Calculated properties

Q: What does mBEEF give for a (10-10) slab of AgAl5 (space group #164) (5.0 Å film)?
A: The average DOS within approximately ±0.2 eV of the Fermi level is 0.426 states/eV per atom.

Q: What does TM give for the (001) surface of rock-salt CrN (space group Fm-3m) (18.2 Å film) (remark: not the ground state)?
A: The average DOS within approximately ±0.2 eV of the Fermi level is 0.790 states/eV per atom, the spin polarization ratio near the Fermi energy is 75.68 % and the largest local magnetic moment (spin contribution) is 2.668 Bohr magnetons.

Q: What does HSEsol give for a (110) slab of NbPd2 (space group #139) (9.4 Å film)?
A: The average DOS within approximately ±0.2 eV of the Fermi level is 0.518 states/eV per atom.

Q: What does PBEsol+SOC give for CrIr2 (space group #189)?
A: The average DOS within approximately ±0.2 eV of the Fermi level is 0.958 states/eV per atom.

Q: What does DFT-r2SCAN give for a (110) slab of NiCuAl (space group #107) (6.2 Å film)?
A: The average DOS within approximately ±0.2 eV of the Fermi level is 0.404 states/eV per atom.

Task: estimate the DFT-PBEsol result for the (100) surface of Ti3GaN (space group P4/mbm) (8.5 Å film).
Answer: average DOS within approximately ±0.2 eV of the Fermi level 1.037 states/eV per atom

Q: What does vdW-DF2 give for a (100) slab of Ta6Nb5 (space group #12) (17.6 Å film)?
A: The average DOS within approximately ±0.2 eV of the Fermi level is 1.329 states/eV per atom.

Q: What does DFT (LDA) give for the (001) surface of Ga2Al (space group P4/mmm) (12.2 Å film) (remark: doubtful)?
A: The average DOS within approximately ±0.2 eV of the Fermi level is 0.332 states/eV per atom.

Q: What does DFT-PBEsol give for a slab cut parallel to the (001) plane of ZrIn2 (about 14 Å thick, with Al for the outermost In)?
A: The average DOS within approximately ±0.2 eV of the Fermi level is 0.410 states/eV per atom.

Q: What does DFT-HSE06 give for a slab cut parallel to the (100) plane of Fe7Ni3 (about 13 Å thick ({110} on the underlying cubic axes))?
A: The average DOS within approximately ±0.2 eV of the Fermi level is 0.356 states/eV per atom, the spin polarization ratio near the Fermi energy is -39.01 % and the largest local magnetic moment (spin contribution) is 3.369 Bohr magnetons.

Q: What does DFT-r2SCAN give for a (110) slab of Ti3MoCu2 (space group #123) (4.4 Å film)?
A: The average DOS within approximately ±0.2 eV of the Fermi level is 0.946 states/eV per atom.

Q: What does DFT-r2SCAN give for a (10-10) slab of MgSc4PtCu2 (space group #166) (6.7 Å film)?
A: The average DOS within approximately ±0.2 eV of the Fermi level is 0.824 states/eV per atom.